Calculated properties

| Compound | Symmetry | Case | Method | Remark | Result |
|---|---|---|---|---|---|
| gallium(III) arsenide | F-43m | V_Ga at the Ga core of the vacancy-type Frank partial, b = 1/3⟨111⟩, line direction ⟨110⟩, stacking fault on (111), lowest-energy core structure found, one defect per 16.0 Å of dislocation line | HSE06 on r²SCAN geometries | the same calculation in r2SCAN missed its lab check in Si; includes the potential of a charged line, which depends on the cell; may include the metastable core's own relaxation | E_b to the dislocation (E_b > 0 attractive), E_F − E_VBM = 0.1 eV 2.69 eV; E_b to the dislocation (E_b > 0 attractive), E_F − E_VBM = 1.22 eV 1.85 eV |
| BCl3 adsorbed on fluorinated MgO(111), with 13.1 bridging F per nm² | - | coverage 1.09 per nm², intact | r²SCAN+rVV10 | - | shortest nonbonded distance from Cl of the adsorbed species to Mg of the substrate surface 3.91 angstrom; largest Δd(B-Cl) on adsorption 0.001 angstrom |
| (111)-oriented polar orthorhombic Hf0.5Zr0.5O2 (space group Pca2_1) between short-circuited (0001)-oriented ruthenium electrodes | - | film 6 cation planes thick, ordered alloying, hcp Ru at the film's in-plane lattice constant, sharp monodomain, cubic fluorite reference for P, Pt monolayer substituting the top electrode's film-side first plane, polarization pointing from the top interface toward the bottom | PBEsol with a finer k-mesh on r²SCAN+rVV10 geometries | the same calculation in HSE06 missed its lab check | electron Schottky barrier height with polarization pointing away from the interface 2.04 eV; electron Schottky barrier height with polarization pointing toward the interface 1.77 eV; p-type Schottky barrier with polarisation pointing away from the interface 1.97 eV; hole barrier height for polarization directed toward the interface 2.25 eV |
| cyclo[CH(CH3)CH2CH2CH2CH2]_ads → cyclo[C(CH3)CH2CH2CH2CH2]_ads + H_ads at the rhodium (100) surface | - | - | harmonic transition-state theory on RPBE//rev-vdW-DF2 | - | log10 of the backward rate constant in site⁻¹ s⁻¹ at 300 °C and unit coverages 8.2; reactive sticking coefficient at 300 °C (log10) -14.8 |
| CH3OH(a) → CH2OH(a) + H(a) on the Ru(0001) surface with a preadsorbed fluorine density of 11.8 atoms/nm² | - | supercell area of 1.02 nm² | rev-vdW-DF2 | this method missed its lab check on clean surfaces' barriers; the layer rearranges into a higher form than its reference, and a lower one may exist; the barrier may be too high, as the path starts above the reactants' lowest state | reverse activation barrier from the separately adsorbed products 0.17 eV |
| amorphous Ga2O3 | - | O atom (bonded to 3 Ga; 3.16 Å from the defect) at interstitial H (charge +1; as a hydroxyl; nearest metals Ga at 2.5 Å, Ga at 2.5 Å, Ga at 2.6 Å, Ga at 2.8 Å and Ga at 2.8 Å) | r2SCAN | such values missed their lab check; a learned potential made the glass | ¹⁷O NMR quadrupolar coupling parameter C_Q 4.94 MHz; quadrupolar asymmetry parameter η_Q 0.59 |
| ZrSiO4 | I41/amd | interstitial H next to interstitial H, charge -1, spin 1/2, about C1 symmetry, nucleus: O with 1 Si at 1.61 Å and 2 Zr at 2.22 to 2.23 Å, 2.23 Å from the atom with the most spin | HSE06 | this charge is never the stable one; the sign means little, as η is near 1 | ¹⁷O quadrupole coupling constant -2.62 MHz; electric field gradient asymmetry parameter 0.94 |
| thermal ALD of Cu on Cu(111) from Cu(hfac)(cod), then HCHO | - | doses: 10 Pa for 2 s then 100 Pa for 10 s, with 5 s purges, cod: 1,5-cyclooctadiene, hfac: hexafluoroacetylacetonate | a mean-field microkinetic model on rev-vdW-DF2 (worse than guessing on published processes) | this model missed its lab check; the precursor already loosens a ligand as it lands; the model has no sink for the precursor's carbon, so any that stays limits growth; no growth of Cu, with solid C favoured; that may be false, as this functional puts deposition too far uphill; not yet steady | net growth per cycle (GPC) of Cu at 100 °C 0.022 atoms/nm² |
| the transition state of the gas-phase protolysis B(CH3)(OCH3)2 + CH3OH → B(OCH3)3 + CH4 | - | singlet path | ωB97X-D3(BJ) | - | H···C separation in the nascent bond 1.43 angstrom; Mayer bond order of the forming H-C bond 0.39 |
| amorphous GeSe | - | reaction Ge-Ge + H2S → Ge-SH + H-Ge of one molecule with one Ge-Ge bond, lowest found in a search over such bonds | r²SCAN+rVV10 | barely checked against measurements; a learned potential made the glass; probably about 0.2 eV too low, to judge by coupled cluster on molecules; includes a lasting rearrangement of the glass | transition-state energy relative to the gas-phase molecule and pristine glass 0.87 eV |
| a-SiO2 surface with an areal OH density of 4.1 × 10¹⁴ cm⁻² | - | reaction (O)2Zr(NMe2)2* + H2O → (O)2Zr(NMe2)(OH)* + HNMe2 (co-reactant's ligand exchange; following O-H* + Zr(NMe2)4 → O-Zr(NMe2)3* + HNMe2 and then O-H* + O-Zr(NMe2)3* → (O)2Zr(NMe2)2* + HNMe2; the grafted Zr is bonded to two O and one OH of the surface), cell area 1.45 nm² | HSE06-D3(BJ)//r²SCAN+rVV10 | not checked against measurements; one patch of a glass that a learned potential made | E_rxn (non-interacting reactants to non-interacting products) -0.52 eV; energy of reaction ΔE_r at the most favourable site studied (reactants and products both separated) -0.60 eV; E(adsorbed products before desorption) − E(separated reactants) -1.65 eV; volatile by-product desorption energy 1.13 eV |
| β-Si3N4(0001) with 6.0 F and 6.0 NH per nm² | - | etch step (*N)2(*NH)SiF + H2O(g) → (*N)(*NH)SiF(OH) + *NH (H2O breaking the Si-N back bond (to *N)), 1.50 nm² cell | r²SCAN+rVV10 | not checked against measurements | initial-state adsorption energy E_ad (negative for binding) -0.45 eV; ΔE_rxn from isolated reactants to product 0.65 eV; reaction energy E_rxn of product formation at the best site located, referenced to infinitely separated reactants 0.01 eV |
| corundum (aluminium oxide) | - | nearest-neighbor Zr_Al–Zr_Al pair, charge +1, spin 1/2, about D3 symmetry, nucleus: Al with 6 O at 1.81 to 2.00 Å, 2.93 Å from the atom with the most spin, mean of 6 alike | DD-PBE0 on HSE06 geometries | - | e²qQ/h of ²⁷Al 2.59 MHz; Voronoi spin population of the atom 0.001 electrons |
| wurtzite AlN | P63mc | Hf on Al's site next to a vacancy of Al, charge +1, spin 3/2, about Cs symmetry, nucleus: Hf with 4 N at 1.96 to 2.07 Å, part of the defect, 4.47 Å from the atom with the most spin | DD-PBE0 on HSE06 geometries | the ground state is unsure; the isotropic part lacks core polarization | Hf-177 isotropic HFCC -2.56 MHz; axial part (A∥ − A_iso)/2 of the ¹⁷⁷Hf hyperfine tensor 0.31 MHz |
| germanium-doped cubic SrTiO3 (space group Pm-3m), 3.7% Ti-site substitution, 6.2×10²⁰ cm⁻³ | - | neutral dopants arranged periodically, fixed undoped r2SCAN cell, without spin-orbit interaction | TASK on r²SCAN geometries | not checked against measurements | number of itinerant carriers in the host bands per dopant 0.00 |
| hydroxylated monoclinic HfO2(-111), with 2.3 terminal OH and 2.3 bridging OH per nm² | - | band of the Ta-Cl stretch of Cl bonded to Hf and Ta (mixed with the Ta-Cl stretch of Cl bonded to Ta; one mode per cell) at the reacting site after the step O-H* + TaCl5 → O-TaCl4* + HCl, 1.3 nm² cell | PBEsol | such values missed their lab check in r2SCAN+rVV10; the product may have lower forms; less sure, as it couples to atoms that were held | harmonic frequency 311 cm-1 |